First-principles data

Within r2SCAN meta-GGA, KTaF6 [P42/mcm] is found to have a bulk modulus of 22 GPa. Within r2SCAN meta-GGA, monoclinic samarium tantalate (SmTaO₄) [P2/c] is found to have a bulk modulus of 163 GPa. monoclinic Ba₂CaUO₆ [P2₁/c] was studied in r2SCAN meta-GGA, where its bulk modulus equals 104 GPa. Tm3Ru [Pnma] was studied in r2SCAN meta-GGA, where its bulk modulus equals 70 GPa.